Computed values

AgVS2 [No. 12] was studied in DFT (PBEsol), where its mean distance from the V site to its 6 nearest neighbours equals 2.324 Å.

Na2CuP [No. 63] (+2.4% uniaxial strain along [100]) was studied in HSE06 hybrid DFT, where its computed band gap equals 1.4 eV.

Within DFT (PBE), fluorite-type CoSi2 (-1.5% biaxial strain in the (001) plane) is found to have a density of states within about 0.2 eV of the Fermi level of 0.347 states/eV per atom, a mean Fermi velocity of 7.336 10⁵ m/s, an energy relative to the unstrained cell of 3.294 meV/atom and a mean in-plane stress, positive in tension of -2.794 GPa.

Within MACE-MPA-0 (machine-learned potential), HoNiSb [No. 216] is found to have a formation energy of -0.9 eV/atom.

Within DFT (PBEsol), ZnReS4 [P2/m] is found to have a lattice constant a of 4.722 Å, a lattice constant b of 3.654 Å, a lattice constant c of 5.754 Å, a density of 6.353 g/cm³, a mean distance to the nearest neighbour of 2.292 Å and a β of the conventional cell of 90.87 °.

Within PBE0@PBE, GeSiS4 [I-4] is found to have a computed smallest direct gap of 4.478 eV.

ZrSnHf2Si4O16 [No. 71] (-1.2% biaxial strain in the (001) plane) was studied in PET-MAD-S 1.6 (machine-learned potential), where its energy relative to the unstrained cell equals 4.279 meV/atom and its mean in-plane stress, positive in tension equals -5.830 GPa.

Within DFT (PBEsol), HfTaSi4 [No. 22] is found to have a formation energy of -0.6 eV/atom.

Na4VTeO6 [P-1] was studied in PBE+U, where its lattice constant a equals 5.554 Å, its lattice constant b equals 5.760 Å and its lattice constant c equals 9.814 Å.

WMo3S4Se4 [P3m1] was studied in PET-OMAD-S+D3(BJ) (machine-learned potential), where its volume equals 17 Å³/atom.

Within DFT (PBEsol), a two-dimensional crystal of ZrSnSe4 (-0.75% biaxial strain in its plane) is found to have a work function of 5.9 eV.

Within GW (G0W0 from PBE), Ga4TeSeS2 [P3m1] is found to have a computed band gap of 1.3 eV.

Within HSE06@PBE, Cs4CdPb3Br12 [No. 229] (+2.4% biaxial strain in the (001) plane, other dimensions held) is found to have a computed band gap of 2.3 eV.

Cd3ZnS4 [No. 215] was studied in revPBE+U, where its mean electronic relative permittivity equals 5.830.

Within DFT (PBEsol), TiTa2Nb2N5 [No. 160] (remark: doubtful: it includes the strain energy of another functional's geometry) is found to have a formation energy of -1.3 eV/atom.

HfMnPb2Si2 [No. 12] was studied in DFT (PBEsol), where its density equals 9.732 g/cm³, its mean distance to the nearest neighbour equals 2.702 Å, its lattice constant a equals 9.232 Å, its lattice constant b equals 3.643 Å, its lattice constant c equals 7.457 Å and its β of the conventional cell equals 106.7 °.

Within PET-MAD-S 1.6 (machine-learned potential), SnGe2WO8 [No. 35] is found to have a volume of 11 Å³/atom.

Within DFT (PBEsol), BaCaPI [Pmm2] (remark: doubtful) is found to have a hole mass (harmonic mean over directions) of 1.086 m_e.

Within rev-vdW-DF2, AuBiNCl [No. 160] is found to have a computed smallest direct gap of 0.602 eV.

SrBeTiPb2 [No. 129] (on the lattice of CaBeTiPb2) was studied in r2SCAN+rVV10 (remark: doubtful), where its magnetic moment equals 0.4 μB/atom.

Within PET-OMAD-S (machine-learned potential), In2O [No. 224] is found to have an elastic constant C11 of 75.56 GPa, an elastic constant C12 of 48.73 GPa and an elastic constant C44 of -27.33 GPa.

boron subarsenide (B6As) was studied in DFT (PBE), where its electron effective mass equals 0.25 m_e.

Within PET-OMat-S (machine-learned potential), GeSi5C5Sn [No. 156] (-0.5% biaxial strain in the (0001) plane) is found to have a volume of 13 Å³/atom.

Within DFT (PBEsol), HfMoN2 [No. 156] (-1.6% biaxial strain in the (0001) plane) is found to have a density of states within about 0.4 eV of the Fermi level of 0.339 states/eV per atom, an energy relative to the unstrained cell of 10.44 meV/atom and a mean in-plane stress, positive in tension of -9.892 GPa.

Rb2AgSbO4 [No. 11] was studied in HSE06@PBE, where its computed band gap equals 2.6 eV.

Al2NP [P3m1] was studied in PET-MAD-S 1.6 (machine-learned potential) (remark: without LO-TO splitting), where its highest zone-center phonon equals 670 cm-1.

Hf2ZrCr2N5 [No. 160] was studied in DFT (PBEsol), where its formation energy equals -1.4 eV/atom.

Within PET-MAD-S 1.6 (machine-learned potential), Hf5ZrN6 [No. 10] (+1.12% shear strain between [010] and [001]) is found to have an energy relative to the unstrained cell of 0.833 meV/atom and a shear stress of 1.999 GPa.

Ge2N2O [No. 36] was studied in DFT (PBE), where its static dielectric constant equals 8.

Within SevenNet-l3i5+D3(BJ) (machine-learned potential), AgBiO2 [No. 166] is found to have an energy relative to the P4mm structure of -131.0 meV/atom.

Within r2SCAN meta-GGA, Sn2SiGeO8 [No. 65] (at 8 GPa) is found to have a hole mass (harmonic mean over directions) of 1.364 m_e.

Sr4RhTaO8 [No. 12] was studied in DFT (PBEsol), where its formation energy equals -2.6 eV/atom.